First-principles data

crystal  symmetry  case  theory  result
MgBeSi2As4  I-4, tetragonal  -  phonons at Γ and the response to a field (r²SCAN)  zero-frequency dielectric constant ε(0) given to AMSET 11.1; effective POP energy 49 meV
ZrOTe  P4/nmm, tetragonal  temperature: 300, mass of: O, mass: 128.0  Boltzmann equation in r²SCAN+rVV10, with O's mass set to 128  r2SCAN Boltzmann-transport lattice thermal conductivity κ_lat at 300 K, averaged over x, y and z, with the mass of one element artificially changed 7.73 W/mK; largest eigenvalue of κ_lat (r2SCAN, phonon BTE, T = 300 K, one element's mass altered) 10.67 W/mK; minimum over directions of the lattice thermal conductivity κ_l at 300 K from r2SCAN Boltzmann transport with mass substitution on one element 1.86 W/mK; r2SCAN-BTE phonon thermal conductivity anisotropy factor (highest/lowest direction) at 300 K after changing the atomic mass of one element 5.73; κ_lat (avg., isotopically pure, 300 K, r2SCAN-BTE, mass of one element modified) 7.82 W/mK; mean fractional linewidth ⟨Γ/ω⟩ at T = 300 K from the phonon BTE (r2SCAN, one element assigned a different mass) 1.46 %
CaTeO3 (calcium tellurite)  R-3, rhombohedral  -  HSE  computed E_gap 4.65 eV
LiRuIn2  Fm-3m, cubic  -  GGA-PBEsol  shear modulus 46 GPa; Young's modulus (Y) 122 GPa